DFT results

* La8PdZn2 (#12): DFT-r2SCAN R(450 nm) 63 %, R(550 nm) 68 %, R(633 nm) 68 %, R(650 nm) 68 %
* Ti3GaC (#12): DFT-r2SCAN R(450 nm) 43 %, R(550 nm) 46 %, R(633 nm) 47 %, R(650 nm) 47 %
* NbCd3 (#221): DFT-r2SCAN R(450 nm) 42 %, R(550 nm) 45 %, R(633 nm) 40 %, R(650 nm) 40 %
* Sr2Pt3Zn4Al (#115): DFT-r2SCAN R(450 nm) 53 %, R(550 nm) 61 %, R(633 nm) 66 %, R(650 nm) 66 %
* HfRh8Sb2 (Immm): DFT-r2SCAN R(450 nm) 61 %, R(550 nm) 61 %, R(633 nm) 60 %, R(650 nm) 60 %
* HfTi2Nb (P4/mmm): DFT-r2SCAN R(450 nm) 48 %, R(550 nm) 47 %, R(633 nm) 53 %, R(650 nm) 55 %
* LaYRh2B2N2 (#99): DFT-r2SCAN R(450 nm) 39 %, R(550 nm) 40 %, R(633 nm) 40 %, R(650 nm) 39 %
* YCu2Au4 (I4/mmm): DFT-r2SCAN R(450 nm) 53 %, R(550 nm) 60 %, R(633 nm) 66 %, R(650 nm) 68 %
* LaGa2Al (#63): DFT-r2SCAN R(450 nm) 59 %, R(550 nm) 63 %, R(633 nm) 67 %, R(650 nm) 67 %
* La2Rh2Sn (#15): DFT-r2SCAN R(450 nm) 49 %, R(550 nm) 49 %, R(633 nm) 52 %, R(650 nm) 52 %
* Zr4AgAu3 (P4mm): DFT-r2SCAN R(450 nm) 61 %, R(550 nm) 56 %, R(633 nm) 51 %, R(650 nm) 50 %
* MnNbO4 (#119): r2SCAN+U R(450 nm) 22 %, R(550 nm) 16 %, R(633 nm) 18 %, R(650 nm) 21 %
* PdPt2Ga2 (#12): DFT-r2SCAN R(450 nm) 52 %, R(550 nm) 56 %, R(633 nm) 61 %, R(650 nm) 62 %
* Sn3AsTeS (#11): r2SCAN+rVV10 R(450 nm) 50 %, R(550 nm) 51 %, R(633 nm) 52 %, R(650 nm) 52 %
* AgSe3 (#139): DFT-r2SCAN R(450 nm) 88 %, R(550 nm) 92 %, R(633 nm) 93 %, R(650 nm) 93 %
* Sr3Pt8In (#160): DFT-r2SCAN R(450 nm) 53 %, R(550 nm) 55 %, R(633 nm) 58 %, R(650 nm) 58 %